Calculated properties

r²SCAN gives SrLa3Ru in Cmmm a formation energy from the elements of -0.16 eV atom⁻¹.
r²SCAN predicts that Ag4Al5 in Cm has a formation energy from the elements of 0.00 eV atom⁻¹.
r²SCAN predicts that Sc5Zr in Cm has a formation energy from the elements of 0.01 eV atom⁻¹.
r²SCAN predicts that SrCaY2In4 in R-3m has a formation energy from the elements of -0.54 eV atom⁻¹.